Simulation summary

Crystal  Case  Method  Remark  Result
transition state for diffusion of F into the Si-terminated hexagonal MoSi2(10-11) surface  the most weakly bound atom of an adsorbed layer of 5.6 F atoms/nm² (4 per cell), with the others left on the surface, between its most stable site up to 2.15 Å deep and that 2.15 to 4.3 Å deep  rev-vdW-DF2  rough, as the saddle is mainly a motion of other atoms; the saddle leads to a state with a displaced host atom  F vibrational frequency (lower of two transverse modes, frozen lattice) 291 cm-1; frozen-host vibration frequency of the fluorine atom for the harder of its two modes transverse to the path 437 cm-1
interstitial F atom beneath the PtSi(011) surface with Si termination  axes b < a < c, 1.3 F atoms/nm², most stable site 2.37 to 4.73 Å deep  rev-vdW-DF2  -  F local vibrational mode (LVM) frequency, lowest of three, host frozen 160 cm-1; intermediate frequency among the three frozen-host vibrational modes of the fluorine atom 267 cm-1; largest of the three fluorine vibration frequencies in the rigid-lattice approximation 626 cm-1
saddle point for F migration into the W(110) surface  the most weakly bound atom of an adsorbed layer of 10.5 F atoms/nm² (6 per cell), with the others left on the surface, between its most stable site up to 2.15 Å deep and that 2.15 to 4.3 Å deep  rev-vdW-DF2  the saddle leads to a state with another adatom moved  F vibrational frequency (lower of two transverse modes, frozen lattice) 534 cm-1; frozen-host vibration frequency of the fluorine atom for the harder of its two modes transverse to the path 697 cm-1
transition-state structure for F diffusing into ZrSi2(021) (Si termination)  axes c < a < b, the most weakly bound atom of an adsorbed layer of 4.9 F atoms/nm² (3 per cell), with the others left on the surface, between its most stable site on the surface and that up to 2.58 Å deep  rev-vdW-DF2  the saddle leads to a state with another adatom moved  F vibrational frequency (lower of two transverse modes, frozen lattice) 258 cm-1; frozen-host vibration frequency of the fluorine atom for the harder of its two modes transverse to the path 503 cm-1
the transition state for diffusion of F into the stepped Mo(321) surface  the most weakly bound atom of an adsorbed layer of 10.8 F atoms/nm² (6 per cell), with the others left on the surface, between its most stable site on the surface and that up to 2.15 Å deep  rev-vdW-DF2  -  F vibrational frequency (lower of two transverse modes, frozen lattice) 411 cm-1; frozen-host vibration frequency of the fluorine atom for the harder of its two modes transverse to the path 518 cm-1
excess fluorine atom in a-Ti42C17N41  in one cell, at the highest saddle of the easiest endless path, with nearby atoms Ti 1.99, Ti 2.03, Ti 2.50 Å away  r²SCAN  a learned potential made the glass; no mode is imaginary here, as the unstable one also moves the host  ν_min of the three F modes (host fixed) 279 cm-1; partial-Hessian vibrational frequency (only the F atom displaced, middle of three modes) 371 cm-1; highest of the three local vibrational mode (LVM) frequencies of F in the frozen host 409 cm-1
transition state for diffusion of F into the N-terminated ε-TaN(10-11) surface  the most weakly bound atom of an adsorbed layer of 4.8 F atoms/nm² (4 per cell), with the others left on the surface, between its most stable site up to 2.15 Å deep and that 2.15 to 4.3 Å deep  rev-vdW-DF2  the saddle leads to a state with a displaced host atom  F vibrational frequency (lower of two transverse modes, frozen lattice) 507 cm-1; frozen-host vibration frequency of the fluorine atom for the harder of its two modes transverse to the path 650 cm-1
saddle point for F migration into the Rh(110) surface  1.6 F atoms/nm², between its most stable site up to 2.15 Å deep and that 2.15 to 4.3 Å deep  rev-vdW-DF2  -  F vibrational frequency (lower of two transverse modes, frozen lattice) 360 cm-1; frozen-host vibration frequency of the fluorine atom for the harder of its two modes transverse to the path 371 cm-1
atomic fluorine on the stepped (211) surface of iridium  1.4 F atoms/nm², most stable site  rev-vdW-DF2  -  F local vibrational mode (LVM) frequency, lowest of three, host frozen 99 cm-1; intermediate frequency among the three frozen-host vibrational modes of the fluorine atom 203 cm-1; largest of the three fluorine vibration frequencies in the rigid-lattice approximation 382 cm-1